Computed values

| Compound | Space group | Case | Theory | Remark | Result |
|---|---|---|---|---|---|
| diamond cubic Si | Fd3̄m, #227 | H–C defect pair (Hᵢ–Cᵢ), charge -1, C1 symmetry, local vibrational mode: the 5th highest of 6 | r2SCAN | - | harmonic vibrational wavenumber 693 cm-1; harmonic wavenumber ν̃ with the defect's carbon-12 atom replaced by carbon-13 674 cm-1; wavenumber ν̃ in the harmonic approximation (Si-30 replacing one Si-28 atom 1.88 Å away from the defect's C) 689 cm-1 |
| perovskite-structured CaHfO₃ | - | (001) film at +1% biaxial strain, space group P21/m, pseudocubic axes a ≤ b, single domain at 0 K and fixed strain | LDA | not checked against measurements | average static permittivity ⟨εs⟩ 33.0; zero-frequency dielectric constant for E ⊥ film plane 22.9; static dielectric constant along a 27.4; zero-frequency dielectric constant for E ∥ b 48.9; static permittivity εc 22.8 |
| CoCl₂ + Al → AlCl + CoCl (all species adsorbed on Al/Co-terminated CoAl(110)) | - | - | harmonic transition-state theory on optB88-vdW//rev-vdW-DF2 | the same calculation in rev-vdW-DF2 missed its lab check on barriers; the program warned about an electronic state; the saddle is only one stage's, and another may be higher; DFT didn't follow the whole path | base-10 logarithm of the per-site reverse rate constant in s⁻¹ at 300 °C and unit coverages 1.8 |
| CH3C(CH2)OH adsorbed on Rh(211) | - | - | r2SCAN+rVV10//rev-vdW-DF2 | the same calculation in rev-vdW-DF2 missed its lab check on binding energies; the slab's lower magnetic state isn't used | ΔG_ads (harmonic approximation, 200 °C, 10 Pa) -0.77 eV; ΔG_ads (harmonic approximation, 300 °C, 10 Pa) -0.50 eV; ΔG_ads (harmonic approximation, 400 °C, 10 Pa) -0.24 eV |
| clean m-ZrO₂(1̄11) | - | surface Zr atom (bonded to 6 O, and to O of the adsorbate; 1.3 Å below the adsorbate-free surface's top heavy atom) beside intact adsorbed EtOH, coverage 0.75 per nm² | r2SCAN on r2SCAN+rVV10 geometries | - | ground-state Bader charge of Zr 2.65 e; QTAIM charge of Zr in the presence of the core hole, including the hole's charge 2.70 e |
| cleavage of adsorbed TiNBr₂ into adsorbed TiBr₂ and one N adatom on the (N,Ti)-terminated (100) face of TiN | - | - | harmonic transition-state theory on rev-vdW-DF2 | this method missed its lab check on barriers | lg(k_fwd/s⁻¹) at 200 °C -17.5; lg(k_fwd/s⁻¹) at 300 °C -12.2; lg(k_fwd/s⁻¹) at 400 °C -8.5; base-10 logarithm of the per-site reverse rate constant in s⁻¹ at 300 °C and unit coverages 11.4 |
| an isolated pair of neutral S and Cl atoms | - | lowest electronic state found, spin-unrestricted | scalar-relativistic MP2 | unlike r2SCAN's | difference between the numbers of majority- and minority-spin electrons at 0.7 Å 1 |
| gas-phase ion-pair formation e⁻ + Ga(NEtMe)3 → Ga(NEtMe)2⁻ + NEtMe⁺ (rearranged) + e⁻ | - | - | r2SCAN-D4//ωB97X-D3(BJ) | not checked against measurements | thermodynamic threshold energy at 0 K 6.59 eV |
| anatase TiO2 | I41/amd | Fe on Ti's site, charge +1, spin 3/2, about D2d symmetry, nucleus: Fe with 6 O at 1.85 to 1.86 Å, part of the defect and with the most spin | DD-PBE0 on HSE06 geometries | transition-metal guests' couplings missed their lab check; a lower, rearranged state exists; the orbital term is left out, and may be large | ⁵⁷Fe Fermi contact coupling -14.9 MHz; anisotropic ⁵⁷Fe hyperfine coupling constant b (A∥ = a + 2b) 0.03 MHz |
| OC(O)CC(O)CFO adsorbed on Cu(111) | - | - | RPBE//rev-vdW-DF2 | the same calculation in rev-vdW-DF2 missed its lab check; some starts fell apart, so it may be short-lived | E_f (vs. H₂O(g), CH₄(g), HF(g), H₂(g)) 10.32 eV |
| CoH(PF₃)* dissociation into CoH* and PF₃* on Co(0001) | - | - | harmonic transition-state theory on rev-vdW-DF2 | this method missed its lab check on barriers; a ligand is bound by another atom than usual | lg(k_fwd/s⁻¹) at 200 °C 7.6; lg(k_fwd/s⁻¹) at 300 °C 8.5; lg(k_fwd/s⁻¹) at 400 °C 9.2 |
| gas-phase DEA reaction AlH₂(NH₃) + e⁻ → AlH(NH₃) + H⁻ | - | - | CCSD(T)//ωB97X-D3(BJ) | not checked against measurements | thermodynamic threshold energy at 0 K 1.78 eV |
| a-InGaZnO₄ at a surface coverage of 6.9 OH/nm² | - | reaction OH* + N2H4 → NHNH2* + H2O (surface group's replacement), 1.16 nm² cell | HSE06-D3(BJ)//r2SCAN+rVV10 | not checked against measurements; one patch of a glass that a learned potential made | reactant adsorption energy (negative if bound) -1.25 eV; final-state energy with the by-product desorbed, referenced to the isolated reactants -0.14 eV; net energy change for adsorption plus surface reaction, starting from separated reactants and excluding product desorption -1.00 eV; energy change on desorption of the product molecule (adsorbed → gas) 0.87 eV |
| gaseous SeF5 | - | name: selenium pentafluoride | ωB97M-V//ωB97X-D3(BJ) | - | cation relaxation energy (E_relaxed − E_neutral geometry) -1.51 eV; anion energy change on optimisation from the neutral molecule's geometry -1.10 eV |
| V_O defect in the interface region of a-Al₂O₃ on a-SiO₂ | - | 0.5 Å into the amorphous Al2O3 from interface 2, at a site bonded to 3 Al | HSE06 | one site in one model; shallow levels aren't counted; includes a wider rearrangement of the stack; a lower structure may be missing | stable charge state at the a-Al₂O₃ VBM 2 e; q at EF = E_CBM of amorphous Al₂O₃ 0.00 e |
| orthorhombic AlPtLa | Pnma, #62 | r2SCAN structure, axes b < a < c | r2SCAN + Boltzmann transport with a constant mean free path | not checked against measurements | three-axis average of the transverse orbital MR at a field-mean free path product of 100 T nm 3.6 %; three-axis average of the transverse orbital MR at a field-mean free path product of 1000 T nm 89 %; longitudinal orbital magnetoresistance Δρ/ρ at Bℓ = 100 T nm, averaged over three axes 1.8 %; longitudinal orbital magnetoresistance Δρ/ρ at Bℓ = 1000 T nm, averaged over three axes 31 % |
| amorphous mixed oxide of indium, gallium and zinc in the atomic proportions 1:3:6 | - | Ga atom (with a share of the trapped electrons; neighbours O at 1.82, 1.90 and 1.91 Å; nearest metal Ga at 2.35 Å; 6.42 Å from the defect) at interstitial H (charge -1; as a hydroxyl; nearest metals Zn at 2.3 Å, Zn at 2.4 Å, Ga at 2.4 Å, Zn at 2.7 Å and Zn at 2.9 Å) | HSE06 ΔSCF on r2SCAN geometries | not checked against measurements; a learned potential made the glass; metals trap two of the electrons, and in HSE06 such forms are almost never as stable as charge +1; without the cell's charged background, about 0.2 eV higher per unit of positive charge | Ga 2p core-level binding energy shift relative to the Ga average in the defect-free film -0.40 eV |
| Ru(0001), with a quarter layer of O in hcp hollows (2×2) | - | N atom (bonded to 3 F, and to Ru of the surface) of intact adsorbed NF3, coverage 0.99 per nm² | RPBE ΔSCF on r2SCAN+rVV10 geometries | not checked against measurements; at best metastable, as a reacted form is lower | work-function-corrected N 1s binding energy shift vs. N with 3 bonded F neighbours in NF₃ vapour (Φ of the adsorbate-free surface added) -4.01 eV |
| orthorhombic PdGe | Pnma, #62 | slip along [010] on the (001) plane, between atomic planes 0.98 Å apart, axes b < a < c | r2SCAN | not checked against measurements | unstable stacking fault energy γ_usf with relaxation only normal to the slip plane 1170 mJ/m²; normalized displacement at the GSFE curve maximum, with atoms relaxed only normal to the fault plane 0.5; ideal shear strength (atoms relaxed only normal to the slip plane) 11.33 GPa |
| gaseous SeO2F | - | name: fluorodioxoselenium | r2SCAN-D4//ωB97X-D3(BJ) | this method's mean absolute error is over its lab check's limit | EA_ad 4.11 eV |
| tetragonal ZrSiO₄ | I4₁/amd, #141 | Y on the Si site (Y_Si) | r2SCAN | this charge state isn't settled | dNN(Y–O) at q = +3 2.02 Å; Y off-site displacement, q = +3 1.57 Å; dNN(Y–O) at q = +2 2.03 Å; Y off-site displacement, q = +2 1.36 Å; dNN(Y–O) at q = 0 2.02 Å; Y off-site displacement, q = 0 0.61 Å |
| polar Pca2₁ phase of HfO₂ with 6.25 cat.% Sc and compensating vacancies on 1.56% of O sites | - | (001) film at -3% biaxial strain, one quasi-random Hf30Sc2O63 cell, uniform polarization reversal through the tetragonal structure | HSE06 on r2SCAN+rVV10 geometries | - | calculated band gap Eg (at the transition state) 5.7 eV |
| α-quartz SiO₂ | - | H–Ge defect pair (Hᵢ–Ge_Si), charge -1, C1 symmetry, local vibrational mode: the 2nd highest of 2, a bend or wag of H across its bond to O, in a phonon gap | HSE06 at r2SCAN's lattice | its lab check passed, but had no case like this; the structure may be metastable in r2SCAN | harmonic vibrational wavenumber 973 cm-1 |
| β-Ga₂O₃ | C2/m, #12 | W on the Ga site (W_Ga), on the Ga site with 6 O neighbours at a mean 2.00 Å, net spin 0 μB at charge +3 and 1 μB at charge +2 | HSE06 | the host also self-traps holes; such barriers missed their lab check, and real ones can be far lower | classical hole capture barrier at charge +2 from the configuration coordinate diagram 0.18 eV; nonradiative hole capture barrier in the Marcus approximation, charge state +2 before capture 0.16 eV |